First-principles data

According to r2SCAN, GeSiON2 in P21 has a 2p-projected electron count per O site in the occupied bands of 5.1, a mean energy of the filled oxygen 2p states measured from the valence band edge of -3.27 eV, a 2p-projected electron count per N site in the occupied bands of 4.5 and a mean energy of the filled nitrogen 2p states measured from the valence band edge of -3.14 eV. At the r2SCAN level, GaLa₅Mg₄ in P4/mmm shows a 4p-projected electron count per Ga site in the occupied bands of 2.0 and a barycentre of the filled part of the Ga 4p band referenced to the Fermi energy of -1.48 eV. According to r2SCAN, In₃SnSr₂Zn₄ in P4̄m2 has a 3d-projected electron count per Zn site in the occupied bands of 10, a barycentre of the filled part of the Zn 3d band referenced to the Fermi energy of -7.53 eV, a 5s-projected electron count per In site in the occupied bands of 1.6, a barycentre of the filled part of the In 5s band referenced to the Fermi energy of -5.63 eV, a 5p-projected electron count per In site in the occupied bands of 3.1 and a barycentre of the filled part of the In 5p band referenced to the Fermi energy of -2.31 eV. According to r2SCAN, Ge₄ScZr in Amm2 has a 4p-projected electron count per Ge site in the occupied bands of 2.8 and a barycentre of the filled part of the Ge 4p band referenced to the Fermi energy of -3.28 eV.